GGA-PBEsol predicts that a (1 0 0)-oriented surface of hafnium(IV) silicate (HfSiO₄) in Pmn2₁, orthorhombic (6.0 Å thick layer) (remark: doubtful) has a surface energy of 0.7 J/m². PET-OMat-S (machine-learned potential) gives ordered PbSn₀.₅Ge₀.₅Cl₄ in Pm, monoclinic a highest Γ-point phonon frequency of the simulation cell of 269.6 cm⁻¹. PBE+D3 gives a (1 0 0)-oriented surface of CuBiOTe in P4/nmm, tetragonal (6.0 Å thick layer) a surface energy of 0.7 J/m². GGA-PBE predicts that a neutral vacant Nb site (VNb) in ordered LiTa₀.₅Nb₀.₅O₃ in R3, rhombohedral (40-site supercell, all Δμ = 0 relative to the elemental phases) (remark: doubtful: it includes the strain energy of another functional's geometry) has a formation enthalpy of 17.1 eV. r²SCAN predicts that Ni₃AgAl₆ in P3̄m1, trigonal has a mean atomic volume of 14 Å^3/atom. GGA-PBEsol predicts that Sn2TeSe in P4/mmm has a mean atomic volume of 29 Å^3/atom. GGA-PBE predicts that PrAg₂Si₂ in I4/mmm, tetragonal has a total magnetic moment per atom of 0.4 μB per atom. PW91 gives AlBN₂ in P3m1, trigonal (remark: doubtful: it includes the strain energy of another functional's geometry) a ΔH_f of -1.2 eV atom⁻¹. GGA-PBEsol predicts that FeCoPtNi in Pmmm, orthorhombic has a ΔH_f of -0.1 eV atom⁻¹. r2SCAN+D4 gives Ga substituting for Al in InAlP2 in P-4m2 (1 in 8) an energy of substitution of 0.5 eV. rSCAN gives Cd₅HgS₅Se in P31m, trigonal (remark: doubtful: it includes the strain energy of another functional's geometry) a ΔH_f of -0.7 eV atom⁻¹. GGA-PBEsol gives HfPtSi₂ in Pmn2₁, orthorhombic a lattice parameter a of 4.073 Å, a b of 5.697 Å and a c-axis length of 5.245 Å. LDA predicts that a (1 1 0)-oriented surface of CoAgAl₂ in P4/mmm, tetragonal (6.1 Å thick layer) has a total magnetic moment per atom of 0.0 μB per atom. r2SCAN+rVV10 predicts that YbSi in Cmcm has an electronic density of states near the Fermi level (within about 0.2 eV) of 0.329 states/eV per atom and an average Fermi velocity of 3.853 10⁵ m/s. r2SCAN+rVV10 gives a (112̄0)-oriented surface of O3-sodium cobalt oxide in R3̄m, rhombohedral (10.1 Å thick layer) a surface energy of 2.3 J/m². GGA-PBEsol predicts that NbMo2 in P-3m1 has an electronic density of states near the Fermi level (within about 0.4 eV) of 0.552 states/eV per atom, an isotropic shear modulus μ (Hill approximation) of 104.5 GPa, an isotropic Young's modulus in the Voigt–Reuss–Hill (VRH) scheme of 275.0 GPa, a C11 of 386.5 GPa, a C12 of 173.1 GPa and a C13 of 194.3 GPa. MEAM (force field) gives a (1 1 1)-oriented surface of L12 Pd₃Fe (4.4 Å thick layer) a surface energy of 1.8 J/m². GGA-PBE gives an O dopant on a N site (ON) (next to 2 Hf and 4 Ti) in ordered Hf₀.₂Ti₀.₈N in C2/m, monoclinic (1 out of 15) an energy of substitution of -1.6 eV. GGA-PBE predicts that a (112̄0)-oriented surface of ordered Ga₀.₅In₀.₅Sb in P3m1, trigonal (6.8 Å thick layer) has a surface energy of 0.3 J/m². GGA-PBEsol gives the (001) surface of BiPO4 in Cmcm (7.2 Å film) an average nearest-neighbor distance of 1.673 Å, a z_max − z_min of the slab's atomic positions of 5.908 Å and a minimum atomic pair distance r_min of 1.535 Å. GGA-PBEsol predicts that the (11-20) surface of Hg5S3Se2 in R3m (8.5 Å film) has a surface energy of 0.2 J/m². GGA-PBE predicts that a Ti dopant on a Nb site (TiNb) in Ba₃SrNb₂O₉ in P3̄m1, trigonal (1 out of 4) (remark: doubtful: the moment doesn't fit the electron count, so bands are partly filled on this k-mesh) has a cell spin magnetic moment of 0.892 μ_B and a largest local spin magnetic moment μ_spin of 0.125 μ_B. GGA-PBE predicts that a (0 1 0)-oriented surface of ordered Sc₀.₆In₀.₄N in Immm, orthorhombic (9.1 Å thick layer) has a calculated direct gap E_g,dir of 0.996 eV. GGA-PBEsol gives a Fe dopant on a Co site (FeCo) in half-Heusler ZrCoBi (12.5% Fe-doped) a lattice parameter a of 6.147 Å, a mean dopant–neighbour distance over the 8 closest atoms of 2.660 Å and a ΔV_atom/V_atom of 0.320 %. GGA-PBEsol gives ZrTi₂N₃ in Immm, orthorhombic (remark: doubtful: it includes the strain energy of another functional's geometry) a ΔH_f of -1.9 eV atom⁻¹. PBEsol+SOC gives a (112̄0)-oriented surface of niobium monophosphide (NbP) in P6̄m2, hexagonal (6.6 Å thick layer) a work function Φ of 4.1 eV. GGA-PBEsol gives neutral antisite Se on the Sn sublattice (SeSn) in HfSnS₃Se in P3m1, trigonal (24-site supercell, all Δμ = 0 relative to the elemental phases) (remark: doubtful: it includes the strain energy of another functional's geometry) a formation enthalpy of 2.2 eV. RPBE predicts that a (0 0 1)-oriented surface of B20 ruthenium monosilicide (4.7 Å thick layer) has a work function Φ of 4.6 eV. GGA-PBEsol predicts that a (0 0 1)-oriented surface of aluminium orthophosphate (AlPO₄) in P2₁, monoclinic (4.5 Å thick layer) has an ionization potential of 8.3 eV. GGA-PBE gives a thin (100)-oriented layer of ordered W₀.₅Mo₀.₅Si₂ (~8 Å thick ({001} of the parent tetragonal lattice), outermost Si replaced by Al) an electronic density of states near the Fermi level (within about 0.2 eV) of 0.772 states/eV per atom. GGA-PBEsol predicts that a (0 0 1)-oriented surface of orthorhombic barium diiodide (15.9 Å thick layer) has a surface energy of 0.3 J/m². LDA gives Co₃FeNi₂P₄ in Pm, monoclinic (remark: doubtful: it includes the strain energy of another functional's geometry) a ΔH_f of -0.6 eV atom⁻¹.